a shorted capacitor of polar (Pca21) Hf0.5Zr0.5O2 (001) between Ti-ended TiN(111) electrodes, 8 cation planes thick, ordered alloy, rock-salt TiN strained to fit the film, abrupt single-domain model, polarization counted from cubic fluorite, with 1/2 O removed and 1/2 F added for each outermost cation at its top interface, polarized toward the top interface / PBEsol on r2SCAN+rVV10 geometries (remark: the same calculation in HSE06 missed its lab check) / φBn at the interface where P points from the electrode into the film: 0.75 eV / electron Schottky barrier height with polarization pointing toward the interface: 0.66 eV / EF − EV at the interface that the polarisation points away from: 3.29 eV / hole Schottky barrier height with polarization pointing toward the interface: 3.38 eV
a shorted capacitor of wurtzite ZnO (0001) between Mo-ended MoN(0001) electrodes, 8 cation planes thick, NiAs-type MoN strained to fit the film, single domain / PBEsol with a finer k-mesh on r2SCAN+rVV10 geometries (remark: the same calculation in HSE06 missed its lab check; an interface reacted; a band edge is near the Fermi level in r2SCAN+rVV10, so carriers may spill into the film) / φBn at the interface where P points from the electrode into the film: -0.92 eV / electron Schottky barrier height with polarization pointing toward the interface: -1.20 eV / EF − EV at the interface that the polarisation points away from: 1.62 eV / hole Schottky barrier height with polarization pointing toward the interface: 1.90 eV